Crystal, Space group, Theory, Shear modulus of elasticity [GPa], Young's modulus [GPa]
BaIn2P2, "P21/m, #11", r2SCAN+rVV10, 30, 73
Chevrel-phase NaMo6Se8, -, DFT (PBEsol), 15, 41
BaMgBi2, "I4/mmm, #139", r2SCAN+rVV10, 26, 62
BiSb3Se6, "P21/m, #11", r2SCAN+rVV10, 14, 37
Sr2Zr7O16, "R-3, #148", r2SCAN meta-GGA, 92, 237
Ti2InC, "P63/mmc, #194", r2SCAN meta-GGA, 107, 254
rhombohedral YOF, R-3m, r2SCAN meta-GGA, 70, 180
ZnTa2O6, "P42/mnm, #136", r2SCAN+rVV10, 91, 238